Simulation summary

With DFT-PBEsol, we obtain for H4PbNCl3 (space group R3) (+1.12% shear strain between [1-100] and [0001]) a static permittivity of 15.
Calculations on MoRh (space group Cmmm) with DFT-HSE06 yield a volume of 14 Å³/atom.
With DFT-HSE06, we obtain for PbAg2SiSTe3 (space group Cm) a calculated band gap of 1.5 eV.
With DFT-r2SCAN, we obtain for KNaLiVS4 (space group I-4) (on the lattice of KNaLiVSe4) a calculated smallest direct gap of 1.631 eV.